{"formula": "Sr2AlGe2", "sg": "C2/m, no. 12", "xc": "DFT (r2SCAN)", "plasma frequency [eV]": 2.28, "Fermi-surface rms average of vF [×10⁵ m/s]": 3.75, "figure of merit ρ0λ [×10⁻¹⁶ Ω m²]": 37.8, "lowest free-carrier plasma energy [eV]": 1.94, "maximum Drude plasma frequency [eV]": 2.64, "ρλ along the most favorable axis [×10⁻¹⁶ Ω m²]": 28.7}
{"formula": "NaLa2BiO6", "sg": "P21/c", "xc": "DFT (r2SCAN)", "effective mass of electrons [m_0]": 1.10}